Simulation summary

compound	symmetry	system	method	volume [Å³ per atom]
VNb2TaO8	Cmm2, no. 35	-0.5% biaxial strain in the (001) plane	r²SCAN	11.5